DFT results

formula  space group  system  method  result
Sb8Te3Se2S7  Pm  -  PET-MAD-S 1.6+D3(BJ) (machine-learned potential)  formation energy -0.28 eV per atom
Ba1 Ga1 Li1 P2  I-4m2  (100) facet, t_film = 4.0 Å  PBEsol  surface energy per unit area 0.63 J/m2